Computed values

unsupported (011) nanosheet comprising 8 cationic layers of m-HfO2 (P21/c), pristine surface by r2SCAN+rVV10 (remark: not checked against measurements) => ⟨dM–O⟩ for surface μ_2-O 1.97 Å, mean QTAIM charge of surface O with 2 nearest-neighbour cations -1.22 e, ⟨dM–O⟩ for surface μ_3-O 2.11 Å, mean QTAIM charge of surface O with 3 nearest-neighbour cations -1.32 e
isolated slab with 7 metal-atom layers built from bulk ferroelectric Pca21 ZrO2 in the (010) orientation, bulk P ∥ c, clean slab by r2SCAN+rVV10 (remark: not checked against measurements) => average M–O_2c bond length at the lower-vacuum-level surface 1.99 Å, average Bader charge of O bonded to 2 cations at the surface with the lower vacuum level -1.23 e, average M–O_4c bond length at the lower-vacuum-level surface 2.23 Å, average Bader charge of O bonded to 4 cations at the surface with the lower vacuum level -1.38 e
isolated slab with 8 metal-atom layers built from bulk ferroelectric Pca21 Hf0.5Zr0.5O2 in the (011) orientation, polar direction c, Hf/Zr/Hf/Zr plane sequence, 1×2 slab cell, O²⁻ addition (positive face) and removal (negative face), 1 of each per 75 Å² cell by r2SCAN+rVV10 (remark: not checked against measurements) => average bond length of 2-fold coordinated O at the positive polar surface 2.02 Å, average Bader charge of 2-fold coordinated O on the positive polar surface -1.29 e, average bond length of 3-fold coordinated O at the positive polar surface 2.14 Å, average Bader charge of 3-fold coordinated O on the positive polar surface -1.31 e